First-principles data

Ti<sub>6</sub>PtGe<sub>2</sub>(10-10) surface [No. 189], 18.6 Å thick film; GAM; work function φ 3.90 eV
Ti2WRh [P4/mmm], (110) surface, 8.7 Å film; r²SCAN; work function φ 4.47 eV
In2BiTe [Cmcm], (001) surface, 9.2 Å film; r2SCAN+D4; work function φ 4.30 eV
SrPt<sub>4</sub>Ga<sub>2</sub>(001) surface [No. 136], 10.0 Å thick film; r2SCAN+SOC; work function φ 4.18 eV